Computed values

Calculations on TaW3Si8 (Pmmm) with PBEsol yield a bulk modulus of 222 GPa.

Calculations on Cs2Cd2OSe2 (C2/m) with MACE-MPA-0 (machine-learned potential) yield a bulk modulus of 18 GPa.

With PET-OMAD-S (machine-learned potential), we obtain for Ba2HgBiSb (P21/m) a bulk modulus of 29 GPa.

Calculations on La2AsS (P4/mmm) with SevenNet-0 (machine-learned potential) yield a bulk modulus of 74 GPa.